1. diamond-cubic Ge [Fd-3m], C on Ge's site next to a vacancy of Ge, at the measured lattice, charge -2, spin 1, about Cs symmetry, nucleus: C with 3 Ge at 1.99 to 2.00 Å, part of the defect and with the most spin: r2SCAN on HSE06 geometries net spin on the atom (in its Voronoi cell) 0.578 electrons
2. h-BN [P63/mmc], C on B's site next to Mg on B's site, at the measured lattice, charge +1, spin 1/2, about C1 symmetry, nucleus: N with 3 B at 1.45 to 1.46 Å, 2.41 Å from the atom with the most spin: hybrid DFT (HSE06) principal ¹⁴N hyperfine value (smallest in size) 4.95 MHz, principal ¹⁴N hyperfine value (middle in size) 5.11 MHz, principal ¹⁴N hyperfine value (largest in size) 12.1 MHz, core-polarization part of the isotropic ¹⁴N hyperfine coupling -2.14 MHz
3. gas-phase oxidative addition Ir(EtCp) + HBr → IrH(EtCp)Br: r2SCAN-D4//ωB97X-D3(BJ) (remark: the same calculation in ωB97M-V missed its lab check on transition metals' reaction enthalpies; strong spin-orbit coupling is left out) reaction enthalpy at 298 K -374.0 kJ/mol
4. β-Si3N4(10-10) functionalized with NH2 at 4.5/nm² and NH at 4.5/nm², band of the bend of NH bonded to Hf and Si (one mode per cell) at the reacting site after the step N-H* + Hf(NMe2)4 → N-Hf(NMe2)3* + HNMe2, cell covering 1.3 square nanometres: DFT (PBEsol) (remark: not checked against measurements; the product may have lower forms; rough, from few k-points) infrared intensity (per cell, summed over both in-plane directions) 100 km/mol
5. 3R-MoS2, vanadium incorporated on the Mo sublattice, each chemical potential set to the energy per atom of the pure element: hybrid DFT (HSE06) (remark: a hybrid suits this metal reservoir poorly; not checked against measurements) formation energy with Fermi level in mid gap -0.60 eV, most stable charge with Fermi level in mid gap -1 e, formation energy with Fermi level at valence band top (charge -1) 0.05 eV
6. the gas-phase abstraction Al(CH3CH(CH3)O)(CH3)2 + H → Al(CH3CH(CH2)O)(CH3)2 + H2: PBE0-D3(BJ)//ωB97X-D3(BJ) reaction enthalpy at 298 K -0.9 kJ/mol
7. hydroxylated monoclinic HfO2(-111), with 2.3 terminal OH and 2.3 bridging OH per nm², gain peak (mostly the O-H stretch of OH bonded to two Hf) in the infrared difference spectrum (after less before, reacting groups only, field normal to the surface, 20 cm-1 line width) of the step O-MoF5* + H2O → O-MoF4(OH)* + HF (earlier: MoF6 binds at O-H and loses F as HF), 1.3 nm² cell: r2SCAN+rVV10 (remark: not checked against measurements; other bonds also changed, which the equation doesn't show; the product may have lower forms) infrared intensity gained (per cell, as that of one line of the same height) 3.3 km/mol
8. hcp Ru (20-21)[1-210] symmetric tilt grain boundary containing Sn, 0.72 nm² per solute atom: DFT (PBEsol) (remark: only its sign in r2SCAN was checked against measurements) Rice-Wang change in the work of separation per solute atom (negative if embrittling) (solute at its most stable site on either fracture surface) -1.77 eV
9. threefold-coordinated Ga with a dangling bond, bonded to two As and one O, near the interface of Al2O3 on the cation-terminated In0.5Ga0.5As(001) surface, 0.5 Å into the In0.5Ga0.5As from interface 2, the lower cation-terminated (001) face of In0.5Ga0.5As against Al2O3, total charge -1, reaction: Ga-H → H in one of that atom's back bonds: DFT (r2SCAN) (remark: one path at one site in one model; the bonds that change differ from those named; not checked against measurements) forward barrier 1.26 eV, reverse barrier 0.42 eV, reaction energy (final less initial state) 0.85 eV
10. Si(CH3)3(N(C(CH3)(NCH3))(CH3)) adsorbed on Ni(111): optB88-vdW//rev-vdW-DF2 (remark: the same calculation in rev-vdW-DF2 missed its lab check) adsorption energy (negative if bound) -1.55 eV, formation energy (against CH4(g), NH3(g), SiH4(g) and H2(g)) 3.27 eV
11. reaction Rh(MeCp)(chd)* → Rh(MeCp)* + chd* on Rh(211) precovered with 1.7 (MeCp) per nm², 1.78 nm² cell, chd: 1,3-cyclohexadiene: r2SCAN+rVV10//rev-vdW-DF2 (remark: the same calculation in rev-vdW-DF2 missed its lab check on clean surfaces' barriers; an adsorbed state may be short-lived; the layer has a lower arrangement that the search missed; DFT didn't follow the whole path; the slab's lower magnetic state isn't used) activation barrier from the adsorbed reactant 1.43 eV
12. 4H-SiC, Ga_Si-V_Si complex, hexagonal–hexagonal Si site pair, spin magnetic moment per defect of 2 μB at charge -1 and 3 μB at charge -2: HISS (remark: the same atoms are lower as another defect; the spin is unsure; may be a broken-symmetry spin state; the pair isn't bound at some charges; such barriers missed their lab check, and real ones can be far lower) classical capture barrier from the configuration-coordinate curves (electron capture at charge -1) 1.59 eV, Marcus capture barrier (electron capture at charge -1) 1.41 eV
13. amorphous In-Ga-Zn oxide (In:Ga:Zn = 3:2:1), O atom (bonded to 2 In and 2 Ga; 3.90 Å from the defect) at an O vacancy holding one H (charge -1; as H on metal; the missing O was bonded to 1 In, 1 Ga and 1 Zn; nearest metals In at 1.9 Å, Ga at 2.0 Å, Zn at 2.4 Å, In at 2.5 Å and Ga at 3.0 Å): HSE06 on r2SCAN geometries (remark: such values missed their lab check; a learned potential made the glass; it may ionize in a larger cell; metals trap two of the electrons, and in HSE06 such forms are almost never as stable as charge +1; includes a lasting rearrangement of the glass) quadrupole coupling C_Q of ¹⁷O -3.12 MHz
14. hexagonal GaN, point defect Pd_Ga, charge -1, spin 1, about Cs symmetry, nucleus: Ga with 4 N at 1.95 to 1.96 Å, 5.13 Å from the atom with the most spin: PBEsol on HSE06 geometries quadrupole coupling eQVzz/h of ⁶⁹Ga 0.30 MHz, net spin on the atom (in its Voronoi cell) 0.004 electrons
15. Pd2Al3 [P-3m1], point defect N_i, with one Pd atom displaced off-site: RPBE + defect scattering theory (remark: not checked against measurements; less reliable, as a host atom has left its site) residual resistivity in the dilute limit (averaged over directions) 32.3 μΩ cm per at.%
16. perovskite modification of GdScO3, (110) film, 0% epitaxial strain, P-1 structure: DFT (LDA) (remark: not checked against measurements; 4f levels left out) calculated band gap 4.40 eV